{"formula": "Ac3AlS6", "sg": "Cmc2_1, no. 36", "xc": "r²SCAN+rVV10", "volumetric mass density [g cm⁻³]": 5.30, "E_hull (compound itself excluded from the hull) [meV/atom]": 23, "cohesive energy E_c [eV/atom]": 5.62}